DFT results

- In2SeS (Pmn21): HISS+SOC calculated minimum direct band gap 2.615 eV
- C40 vanadium disilicide: DFT (r2SCAN) heat of formation -0.5 eV/atom [experimental value: formation enthalpy = -125.52 kJ/mol (298 K)]
- ZnPrSbO (P4/nmm), (100)-oriented surface, 8.2 Å thick film: DFT (PBEsol) highest spin magnetic moment among all atomic sites 1.913 Bohr magnetons
- GeSb2Se2Te2 (Cm), As substituting for Te (next to 3 Sb), 1 in 12: rVV10 unit-cell parameter a 7.256 Å, cell parameter along the b axis 4.206 Å, unit-cell edge length c 27.27 Å, mean dopant–neighbour distance over the 3 closest atoms 2.772 Å, volumetric strain based on volume per atom -1.216 %
- gamma′-trinickel aluminide (Pm-3m): EAM (force field) incompressibility 114 GPa [experimental value: bulk modulus = 179 GPa (from single-crystal elastic moduli)]
- Au2Ba4AsP (P2/m), substitutional Cu on the Au site (site 1 of 2), 1 of 8 replaced: DD-PBE0 calculated width of the largest electronic gap close to EF 1.217 eV, calculated electronic gap between occupied and empty levels 1.217 eV
- HfCoNiGa (F-43m): PET-OMat-S (machine-learned potential) minimum optical phonon frequency ω_min at the Γ point (imaginary modes negative) 146.2 1/cm
- ThLiNSe (R-3m): hybrid DFT (HSE06) calculated width of the largest electronic gap close to EF 2.768 eV, calculated electronic gap between occupied and empty levels 2.768 eV